Crystal  Symmetry  System  Functional  Remark  Result  observed
trigonal Be11 Se12 Sr1  No. 162  -  DFT-HSE06  -  volume per atom 16.6 Å^3/atom  -
hexagonal Ga1 Na1 Zn4  No. 187  -  r2SCAN+rVV10  -  G-modulus 31 GPa; modulus of elasticity 79 GPa  -
hexagonal Cs1 Se30 Zr28  No. 174  -  DFT-r2SCAN  the magnetic order is undecided  largest site-resolved magnetic moment 0.13 Bohr magnetons; magnetization 0.02 T; magnitude of the spin polarisation of the Fermi-level density of states 8 %  -
TaN  P-62m  -  DFT-r2SCAN  -  magnetization M 0.00 μ_B/atom  -
monoclinic Hf1 N5 Ti5  No. 12  neutral vacancy on the N sublattice, under nitrogen-rich conditions  DFT-r2SCAN  -  E_f 3.28 eV  -
tetragonal germanium disulfide  No. 122  -  DFT-HSE06  -  theoretical band gap Eg 3.76 eV  GeS2 (phase not stated): band gap 3.4 eV
monoclinic O32 Te1 Ti15  No. 8  -  DFT-r2SCAN  -  G-modulus 98 GPa; modulus of elasticity 250 GPa  -
ZnGa2GeAs4  I-42m  (110) surface  r2SCAN+rVV10  -  surface energy 0.86 J m-2  -
orthorhombic cuprous oxide  No. 39  -  r2SCAN+U  -  mass per unit volume 5.97 g/cc; energy above the convex hull of competing phases 37 meV per atom  Cu2O (phase not stated): density 6 g/cm³ (cubic crystals)
InAlSe2  C2/c  -  DFT-HSE06  -  theoretical direct band gap 1.73 eV  -
tetragonal Ac1 Nb1 O8 Th2  No. 121  -  DFT-r2SCAN  -  bulk modulus B0 120 GPa  -
monoclinic O4 Sn1 Zr1  No. 13  -  DFT-r2SCAN  -  G-modulus 79 GPa; modulus of elasticity 208 GPa  -
trigonal Al5 Cu1 O9  No. 147  neutral vacancy on the O sublattice, under oxygen-rich conditions  DFT-r2SCAN  -  E_f 2.30 eV  -
tetragonal Ca2 Cd1 Sn1 Te4  No. 123  (001) facet  r2SCAN+rVV10  -  surface energy 0.40 J m-2  -
tetragonal Al3 Cu2 P1 S5 Zn1  No. 81  -  DFT-r2SCAN  -  mass per unit volume 3.40 g/cc; energy above the convex hull of competing phases 8 meV per atom; energy of cohesion 4.11 eV atom⁻¹  -
trigonal cadmium hydroxyfluoride  No. 164  (0001) facet  r2SCAN+rVV10  -  depth of the valence band maximum below the vacuum level in semilocal DFT 8.24 eV; E_vac − E_CBM (semilocal DFT) 5.58 eV  -
tetragonal Fe1 Si1 Tb1  No. 129  -  DFT-r2SCAN  -  G-modulus 48 GPa; modulus of elasticity 123 GPa  -
trigonal B4 N2 O3  No. 157  -  r2SCAN+rVV10  no self-trapped carrier was found  hole self-trapping energy 0.00 eV  -
Mg2Cu7Ag3  R-3m  -  DFT-r2SCAN  -  magnetization M 0.00 μ_B/atom  -
tetragonal B1 Pd6 Y2  No. 123  (112) facet  DFT-r2SCAN  -  electron work function 4.26 eV  -
In4GaSbAs4  I-4  -  the study of doping limits (r2SCAN, against HSE06's band edges)  -  p-type dopability limit above the valence band edge -0.54 eV; depth of the n-type pinning level below the bottom of the conduction band -1.06 eV  -
orthorhombic Ba1 La2 Se5 Zn1  No. 62  -  DFT-HSE06  -  theoretical direct band gap 2.37 eV  -
monoclinic In1 Li1 S5 Zn3  No. 5  P dopant on a S site  the study of a defect (r2SCAN+rVV10, against HSE06's band edges)  -  E_form (mid-gap Fermi level, growth conditions favoring the defect) 1.36 eV  -
tetragonal O7 W2  No. 82  -  DFT-r2SCAN  -  lowest zone-centre optical mode frequency 28 1/cm  -
tetragonal Mg1 Pt12 Tm3  No. 123  -  DFT-r2SCAN  -  volume per atom 16.3 Å^3/atom  -
tetragonal Fe2 Hg3 Mn2 Rh5  No. 123  -  DFT-r2SCAN  the magnetic order is undecided  magnetization M 0.00 μ_B/atom  -
tetragonal titanium dioxide  No. 139  -  DFT-r2SCAN  no self-trapped carrier was found  EST (electron) 0.00 eV  -
tetragonal Ni4 Ta3 W2  No. 139  compare: mixture  BEEF-vdW  -  BEEF-vdW formation energy -0.235 eV atom⁻¹; BEEF-vdW ensemble standard deviation of the formation energy 0.029 eV atom⁻¹; uncertainty in the energy above the competing-phase mixture 11 meV per atom; ensemble probability of stability against decomposition into its competing phases 8 %  -
I-Cu2WS4  I-42m  -  HSE06+D3  -  volume per atom 20.1 Å^3/atom  -
KSiTe2  Fmm2  -  DFT-HSE06  -  theoretical band gap Eg 2.07 eV  -
tetragonal Tc2 V3  No. 139  (215) facet  DFT-r2SCAN  -  electron work function 4.03 eV  -
KPrSe2  R-3m  (0001) surface  r2SCAN+rVV10  -  surface energy 0.57 J m-2  -